Simulation summary

Formula, Symmetry, Theory, Magnetic moment per atom [μB/atom]
monoclinic BaF8Yb2, C2/m, PBE, 0.18